Calculated properties

rVV10 predicts that tellurium incorporated on the sulfur sublattice (site 1 of 5) in Sn3PtS5Se3 (space group Pm) (substitution level 1/10) has a ΔE_sub of 0.84 eV.

MS-B86bl gives Rh10GeAs4 (space group C2/m) a density of states within about 0.4 eV of the Fermi energy of 0.414 states/eV per atom.

DFT-PBEsol predicts that Ga4Al3P3Sb4 (space group R3m) has an elastic constant C33 of 127.8 GPa, an elastic constant C44 of 30.94 GPa, a Voigt-Reuss-Hill Poisson ratio ν_VRH of 0.269 and a Vickers hardness (empirical model) of 5.089 GPa.

r²SCAN+D4 predicts that a (100) slab of LaInO (space group P4/nmm) (film thickness 10.1 Å) has a work function φ of 2.23 eV.

DFT-PBEsol gives silicon incorporated on the phosphorus sublattice (site 2 of 2) in InGa2PAs2 (space group P3m1) (substitution level 1/8) a ΔE_sub of 1.24 eV.

HSEsol gives a (10-10) slab of V2W (space group P-3m1) (film thickness 11.0 Å) a computed bandgap of 0.00 eV.

DFT-PBEsol predicts that Cs2Ca2H2ClF3 (space group Fmmm) has a heat of formation of -2.25 eV atom⁻¹.

PET-OMAD-S (machine-learned potential) predicts that a neutral La-on-Al antisite (5-fold site) in La2Pt4Al3Si (space group P-4m2) (30-atom cell, from the pure elements) has a defect formation enthalpy ΔH_f of 1.06 eV.

DFT (LDA) gives AuAlS2 (space group P2/c) (remark: doubtful: it includes the strain energy of another functional's geometry) a heat of formation of -0.78 eV atom⁻¹.

PET-MAD-S 1.6 (machine-learned potential) gives phosphorus incorporated on the tellurium sublattice (site 4 of 4) in Sn4AsTe7 (space group P-3m1) (substitution level 1/21) (remark: doubtful: it includes the strain energy of another functional's geometry) a ΔE_sub of 0.85 eV.

r²SCAN+D3(BJ) predicts that a freestanding sheet of Hf3S5Te (space group P31m) (2-layer slab) (remark: doubtful) has an electron affinity of 4.94 eV.

r²SCAN+D3(BJ)-ATM predicts that tungsten incorporated on the ruthenium sublattice (site 1 of 3) in high-temperature Ru2Ge3 (substitution level 1/16) has a total spin moment m_s of the cell of 1.926 Bohr magnetons and a largest local spin magnetic moment μ_spin of 0.724 Bohr magnetons.

DFT (LDA) gives a (100) slab of Nb2WSi2 (space group P4/mbm) (film thickness 9.8 Å) a density of states within about 0.2 eV of the Fermi energy of 0.558 states/eV per atom.

DFT (r2SCAN) predicts that a neutral C vacancy (site 1 of 5) in TiSi3TaC5 (space group P3m1) (40-atom cell, from the pure elements) has a defect formation enthalpy ΔH_f of 1.30 eV.

hybrid DFT (HSE06) gives LaCu2Zn4 (space group I4/mmm) a density of states within about 0.2 eV of the Fermi energy of 0.248 states/eV per atom.

DFT (r2SCAN) gives a (0001) slab of Pt3Te8 (space group R-3) (film thickness 10.8 Å) an E_surf of 0.34 J m⁻².

MACE-MPA-0 (machine-learned potential) predicts that MgPb4Se5 (space group C2/m) has a heat of formation of -0.68 eV atom⁻¹.

hybrid DFT (HSE06) predicts that Mg substituting for Ti in TiNbSi (space group P31m) (1 in 9) has a density of states within about 0.4 eV of the Fermi energy of 0.381 states/eV per atom.

DFT-PBEsol predicts that a neutral silver vacancy (site 1 of 2) in Pt13Ag3 (space group P-6m2) (48-atom host supercell) has a density of states within about 0.4 eV of the Fermi energy of 1.120 states/eV per atom.

r²SCAN+SOC gives a (110) slab of Sc5Se4S (space group I4/m) (film thickness 12.0 Å) an E_surf of 0.73 J m⁻².

DFT-PBEsol predicts that Y substituting for Ti in C15 TiCo2 (space group Fd-3m) (1 in 8) has a ΔE_sub of 0.81 eV.

SOGGA predicts that RbMgSbBr6 (space group P312) has an electron band mass of 0.96 m0.

DFT-PBEsol gives a (001) slab of NaAsS2 (space group C2/c) (film thickness 13.7 Å) an electron affinity of 4.17 eV.

SCAN+rVV10 gives the (0001) surface of AgAl (space group P63/m) (9.4 Å film) a density of states within about 0.2 eV of the Fermi energy of 0.289 states/eV per atom.

DFT-PBEsol predicts that a neutral O interstitial in WMo2VS8 (space group P-6m2) (36-atom cell, from the pure elements) (remark: doubtful: it includes the strain energy of another functional's geometry) has a defect formation enthalpy ΔH_f of 1.04 eV.

hybrid DFT (HSE06) predicts that MgZn3Se3Te (space group R3m) has a computed smallest direct gap of 1.631 eV.

DFT-PBEsol gives a (010) slab of MgLa2Pt2Al3 (space group Cm) (film thickness 4.3 Å) a density of states within about 0.2 eV of the Fermi energy of 0.807 states/eV per atom.

PET-OMat-S+D3(BJ) (machine-learned potential) gives a freestanding sheet of WMo3Se4Te4 (space group Cm) (thickness 1 layer) a heat of formation of -0.29 eV atom⁻¹.

DFT (r2SCAN) gives a neutral zinc antisite on the barium site in Ba2ZnUO6 (space group Fm-3m) (vs. pure elements, 30 atoms/cell) a defect formation enthalpy ΔH_f of 5.09 eV.

mBEEF gives the (001) surface of MgScNi (space group Cmcm) (9.4 Å film) a computed bandgap of 0.00 eV.

DFT (r2SCAN) gives a (001) slab of NbRh8 (space group I4/mmm) (film thickness 3.8 Å) a density of states within about 0.2 eV of the Fermi energy of 1.891 states/eV per atom.

hybrid DFT (HSE06) predicts that MgCdZnSe3 (space group Cm) has a computed largest E_g near the Fermi energy of 2.342 eV and a computed HOMO-LUMO energy gap ΔE_HL of 2.342 eV.